Simulation summary

Q: What does PBEsol give for the (110) surface of Zr8N3O2 in C2/m (11.0 Å film)?
A: The surface energy σ is 2.00 J m-2.

Q: What does r2SCAN give for the Cl$_{\mathrm{O}}$ defect (next to 2 Ag) in AgBa$_{2}$O$_{3}$ in Immm (1 out of 15)?
A: The density of states within about 0.4 eV of the Fermi energy is 0.081 states/eV per atom.

Q: What does PBEsol give for the (110) surface of YSO in Cmce (7.7 Å film)?
A: The conduction band minimum below the vacuum level is 2.61 eV.

Task: estimate the PBEsol result for Au$_{4}$C$_{6}$Se$_{5}$S in P1.
Answer: atomic volume 18.8 Å³ per atom